crystal; symmetry; theory; density [g/cm³]; cohesive energy [eV/atom]; states at Fermi level [per eV per atom]
U-Np-Ti compound UNpTi; P-6m2; r2SCAN meta-GGA; 16.07; 4.85; 1.016